Calculated properties

MoNi14Pt (Amm2) / r²SCAN / D(EF) with spin-orbit interaction: 1.06 per eV per atom
Sr4GaBi (C2/c) / r²SCAN / D(EF) with spin-orbit interaction: 0.21 per eV per atom
Ta5W5Mo2 (C2/m) / r²SCAN / D(EF) with spin-orbit interaction: 0.51 per eV per atom
Co3Rh2Ir4 (C2/m) / r²SCAN / D(EF) with spin-orbit interaction: 0.99 per eV per atom / SOC-corrected cohesive energy: 5.53 eV per atom
CaIn6Bi2 (C2/m) / r2SCAN+rVV10 / D(EF) with spin-orbit interaction: 0.40 per eV per atom
HfTiSbAs (P-6m2) / r²SCAN / D(EF) with spin-orbit interaction: 0.33 per eV per atom
Ag6GaSn (P4/mmm) / r²SCAN / D(EF) with spin-orbit interaction: 0.31 per eV per atom
half-Heusler MnIrSb / r²SCAN / D(EF) with spin-orbit interaction: 0.51 per eV per atom
Ta2NiPd6 (Fmmm) / r²SCAN / D(EF) with spin-orbit interaction: 0.74 per eV per atom
Pd8Au2As (P4/mmm) / r²SCAN / D(EF) with spin-orbit interaction: 0.67 per eV per atom
Ba7AuSb2O2 (I4/mmm) / r2SCAN+rVV10 / D(EF) with spin-orbit interaction: 0.10 per eV per atom
Bi4Au3O12 (Im-3) / r²SCAN / D(EF) with spin-orbit interaction: 0.15 per eV per atom
Ni3Au3Te8 (R-3m) / r2SCAN+rVV10 / D(EF) with spin-orbit interaction: 0.59 per eV per atom
Hf5Ir2In4 (Pbam) / r²SCAN / D(EF) with spin-orbit interaction: 0.24 per eV per atom
La6Bi3SbTe2 (C2/m) / r2SCAN+rVV10 / D(EF) with spin-orbit interaction: 0.39 per eV per atom
PtSe (R-3m) / r2SCAN+rVV10 / D(EF) with spin-orbit interaction: 0.51 per eV per atom
TaW2Mo (Immm) / r²SCAN / D(EF) with spin-orbit interaction: 0.38 per eV per atom
IrPtIn2 (P4/mmm) / r²SCAN / D(EF) with spin-orbit interaction: 0.24 per eV per atom
CrPd2Pt (I-4m2) / r²SCAN / D(EF) with spin-orbit interaction: 0.87 per eV per atom
LaCuAu2 (C2/c) / r²SCAN / D(EF) with spin-orbit interaction: 0.57 per eV per atom
FePd9Bi2 (P4/mmm) / r²SCAN / D(EF) with spin-orbit interaction: 0.44 per eV per atom
K3SrNp2O9 (P-3m1) / r²SCAN / D(EF) with spin-orbit interaction: 0.74 per eV per atom
Ba2Pd4AgSb3 (P-4m2) / r²SCAN / D(EF) with spin-orbit interaction: 0.47 per eV per atom
TaNbCAs (P6_3mc) / r²SCAN / D(EF) with spin-orbit interaction: 0.31 per eV per atom
Sc2WRh9 (P4/mmm) / r²SCAN / D(EF) with spin-orbit interaction: 0.88 per eV per atom / SOC-corrected cohesive energy: 5.77 eV per atom
Sc3TiPt12 (P4/mmm) / r²SCAN / D(EF) with spin-orbit interaction: 0.62 per eV per atom / SOC-corrected cohesive energy: 5.95 eV per atom
YAgAu3 (P2_1/m) / r²SCAN / D(EF) with spin-orbit interaction: 0.32 per eV per atom
Mg2Ir5AlP2 (P4/mbm) / r²SCAN / D(EF) with spin-orbit interaction: 0.26 per eV per atom / SOC-corrected cohesive energy: 5.14 eV per atom
V2PtN (R-3m) / r²SCAN / D(EF) with spin-orbit interaction: 0.62 per eV per atom / SOC-corrected cohesive energy: 5.72 eV per atom
Pu2RuPt3Si4 (P-4m2) / r²SCAN / D(EF) with spin-orbit interaction: 0.68 per eV per atom
La6AuZn5 (Immm) / r²SCAN / D(EF) with spin-orbit interaction: 0.96 per eV per atom
Ti3Pt2Ga (P4/mmm) / r²SCAN / D(EF) with spin-orbit interaction: 0.54 per eV per atom